Computed values

Cl-terminated Si0.5Ge0.5(001)-(2×1), pseudomorphically strained to Si (−2.0%), reaction H2(g) + Cl* → H* + HCl(g) (exchange with a surface group; the two bonds swap partners) at a surface Si atom, 2.36 nm² surface cell by transition-state theory on rev-vdW-DF2//r2SCAN+rVV10 (remark: not checked against measurements; one random arrangement of the alloy) => log10 of the rate of crossing the barrier in s⁻¹ (from the gas at 1 Torr, per free site, 400 °C) -9.9, log10 of the rate of crossing the barrier in s⁻¹ (from the gas at 1 Torr, per free site, 600 °C) -6.7, log10 of the rate of crossing the barrier in s⁻¹ (from the gas at 1 Torr, per free site, 800 °C) -4.6, log10 of the rate of crossing the barrier in s⁻¹ (from the gas at 1 Torr, per free site, 1000 °C) -3.2
α-AlF3(01-12) plus one AlF3 unit, ligand transfer F* + BBr3 → Br* + BFBr2, which hands Br to the added Al atom (originally bonded to 5 F), 1.92 nm² surface cell by transition-state theory on r2SCAN+rVV10 (remark: this method missed its lab check on barriers; the barrier may be largely the molecule's release from another site) => log10 of the rate of crossing the barrier in s⁻¹ (from the gas at 1 Torr, per free site, 150 °C) -2.2, log10 of the rate of crossing the barrier in s⁻¹ (from the gas at 1 Torr, per free site, 250 °C) -1.7, log10 of the rate of crossing the barrier in s⁻¹ (from the gas at 1 Torr, per free site, 350 °C) -1.4, log10 of the rate constant of crossing the barrier in s⁻¹ (from the adsorbed state, 150 °C) 1.6, log10 of the rate constant of crossing the barrier in s⁻¹ (from the adsorbed state, 250 °C) 3.5, log10 of the rate constant of crossing the barrier in s⁻¹ (from the adsorbed state, 350 °C) 4.9
(111) surface of silicon with every outermost atom terminated by a single hydrogen atom, etch step (*Si)3Si• + CHF3(g) → (*Si)3SiF + CHF2(g) (the dangling bond taking F from CHF3), 1.15 nm² surface cell by transition-state theory on RPBE//r2SCAN+rVV10 (remark: r2SCAN+rVV10 missed its lab check on barriers; semilocal DFT tends to lower or remove radicals' barriers) => log10 of the rate of crossing the barrier in s⁻¹ (from the gas at 1 Torr, per free site, 25 °C) -16.4, log10 of the rate of crossing the barrier in s⁻¹ (from the gas at 1 Torr, per free site, 250 °C) -8.0, log10 of the rate of crossing the barrier in s⁻¹ (from the gas at 1 Torr, per free site, 600 °C) -3.3
α-cristobalite SiO2(101) with 4.9 Q3 silanols (single Si-OH) per nm², reaction O-Hf(C5H5)(NMe2)2* + NH3 → O-Hf(C5H5)(NH2)(NMe2)* + HNMe2 (co-reactant's ligand exchange; following O-H* + HfCp(NMe2)3 → O-Hf(C5H5)(NMe2)2* + HNMe2; the grafted Hf is bonded to one O of the surface), 1.63 nm² surface cell by transition-state theory on HSE06-D3(BJ)//r2SCAN+rVV10 (remark: r2SCAN+rVV10 missed its lab check on barriers; a higher saddle may lie on the way; a lower path may exist) => log10 of the rate of crossing the barrier in s⁻¹ (from the gas at 1 Torr, per free site, 100 °C) -4.5, log10 of the rate of crossing the barrier in s⁻¹ (from the gas at 1 Torr, per free site, 200 °C) -3.1, log10 of the rate of crossing the barrier in s⁻¹ (from the gas at 1 Torr, per free site, 300 °C) -2.2, log10 of the rate of crossing the barrier in s⁻¹ (from the gas at 1 Torr, per free site, 400 °C) -1.5, log10 of the rate constant of crossing the barrier in s⁻¹ (from the adsorbed state, 100 °C) -2.8, log10 of the rate constant of crossing the barrier in s⁻¹ (from the adsorbed state, 200 °C) 0.4
clean Ge(001)-2×1, reaction SiH2Cl2(g) → SiHCl2* + H* (dissociative adsorption) at the two atoms of one dimer (bare Ge and bare Ge), 2.56 nm² cell by transition-state theory on RPBE//r2SCAN+rVV10 (remark: r2SCAN+rVV10 missed its lab check on barriers) => log10 of the rate of crossing the barrier in s⁻¹ (from the gas at 1 Torr, per free site, 300 °C) -5.6, log10 of the rate of crossing the barrier in s⁻¹ (from the gas at 1 Torr, per free site, 400 °C) -4.6, log10 of the rate of crossing the barrier in s⁻¹ (from the gas at 1 Torr, per free site, 500 °C) -3.8
(0001) face of beta-Si3N4 carrying 6.0 NH2 and 6.0 NH groups per square nanometer, etch step (*N)2(*NH)Si(SH) + H2O(g) → (*N)2(*NH)Si(OH) + H2S(g) (H2O replacing SH), 1.50 nm² surface cell by transition-state theory on HSE06-D3(BJ)//r2SCAN+rVV10 (remark: r2SCAN+rVV10 missed its lab check on barriers; a higher saddle may lie on the way) => log10 of the rate of crossing the barrier in s⁻¹ (from the gas at 1 Torr, per free site, 25 °C) -23.7, log10 of the rate of crossing the barrier in s⁻¹ (from the gas at 1 Torr, per free site, 250 °C) -12.8, log10 of the rate of crossing the barrier in s⁻¹ (from the gas at 1 Torr, per free site, 600 °C) -6.8, log10 of the rate constant of crossing the barrier in s⁻¹ (from the adsorbed state, 25 °C) -19.7, log10 of the rate constant of crossing the barrier in s⁻¹ (from the adsorbed state, 250 °C) -6.4, log10 of the rate constant of crossing the barrier in s⁻¹ (from the adsorbed state, 600 °C) 0.6
otherwise H-covered 4H-SiC(000-1) with bilayer steps, reaction C2H2(g) → C2H2* (addition to dangling bonds; one C atom bonds to the bare site) at a bare Si atom at a step's edge, a neighbouring Si bears H, 2.62 nm² cell by transition-state theory on RPBE//r2SCAN+rVV10 (remark: r2SCAN+rVV10 missed its lab check on barriers; a lower path may exist) => log10 of the rate of crossing the barrier in s⁻¹ (from the gas at 1 Torr, per free site, 1100 °C) 3.1, log10 of the rate of crossing the barrier in s⁻¹ (from the gas at 1 Torr, per free site, 1350 °C) 3.3, log10 of the rate of crossing the barrier in s⁻¹ (from the gas at 1 Torr, per free site, 1600 °C) 3.5
otherwise H-covered Si(001)-2×1, reaction Ge2H6(g) → GeH3* + GeH3* (dissociative adsorption; GeH3 goes to the Si atom and GeH3 to the P atom) at the two atoms of one dimer (bare Si and bare P), 2.36 nm² cell by transition-state theory on r2SCAN+rVV10 (remark: this method missed its lab check on barriers) => log10 of the rate of crossing the barrier in s⁻¹ (from the gas at 1 Torr, per free site, 400 °C) 0.3, log10 of the rate of crossing the barrier in s⁻¹ (from the gas at 1 Torr, per free site, 600 °C) 0.7, log10 of the rate of crossing the barrier in s⁻¹ (from the gas at 1 Torr, per free site, 800 °C) 1.1, log10 of the rate of crossing the barrier in s⁻¹ (from the gas at 1 Torr, per free site, 1000 °C) 1.4, log10 of the rate constant of crossing the barrier in s⁻¹ (from the adsorbed state, 400 °C) 8.4, log10 of the rate constant of crossing the barrier in s⁻¹ (from the adsorbed state, 600 °C) 9.3
(100) HfF4, ligand transfer F* + SiCl4 → Cl* + SiFCl3, which hands Cl to a top Hf atom (originally bonded to 6 F), 1.52 nm² surface cell by transition-state theory on rev-vdW-DF2//r2SCAN+rVV10 (remark: r2SCAN+rVV10 missed its lab check on barriers) => log10 of the rate of crossing the barrier in s⁻¹ (from the gas at 1 Torr, per free site, 150 °C) -5.5, log10 of the rate of crossing the barrier in s⁻¹ (from the gas at 1 Torr, per free site, 250 °C) -4.4, log10 of the rate of crossing the barrier in s⁻¹ (from the gas at 1 Torr, per free site, 350 °C) -3.6, log10 of the rate constant of crossing the barrier in s⁻¹ (from the adsorbed state, 150 °C) 2.3, log10 of the rate constant of crossing the barrier in s⁻¹ (from the adsorbed state, 250 °C) 4.1, log10 of the rate constant of crossing the barrier in s⁻¹ (from the adsorbed state, 350 °C) 5.3
amorphous AlOF, ligand transfer F* + SiHCl(CH3)2 → Cl* + SiHF(CH3)2, which hands Cl to a top Al atom (originally bonded to 4 F and 2 O), 1.39 nm² cell by transition-state theory on HSE06-D3(BJ)//r2SCAN+rVV10 (remark: r2SCAN+rVV10 missed its lab check on barriers; one site of one small amorphous model; the starting site has a lower form) => log10 of the rate of crossing the barrier in s⁻¹ (from the gas at 1 Torr, per free site, 150 °C) -4.7, log10 of the rate of crossing the barrier in s⁻¹ (from the gas at 1 Torr, per free site, 250 °C) -3.7, log10 of the rate of crossing the barrier in s⁻¹ (from the gas at 1 Torr, per free site, 350 °C) -2.9, log10 of the rate constant of crossing the barrier in s⁻¹ (from the adsorbed state, 150 °C) -2.1, log10 of the rate constant of crossing the barrier in s⁻¹ (from the adsorbed state, 250 °C) 0.7, log10 of the rate constant of crossing the barrier in s⁻¹ (from the adsorbed state, 350 °C) 2.6